First-principles data

| crystal | space group | system | method | remark | isotropic part of the zinc-67 hyperfine coupling [MHz] | b(⁶⁷Zn) (hyperfine convention A∥ = a + 2b) [MHz] |
|---|---|---|---|---|---|---|
| wurtzite ZnO | P63mc | Na on Zn's site next to a vacancy of O, charge 0, spin 1/2, about Cs symmetry, nucleus: Zn with 3 O at 1.93 Å, 3.36 Å from the atom with the most spin | DFT-HSE06 | this charge is never the stable one; the isotropic part lacks core polarization | 66.1 | 5.82 |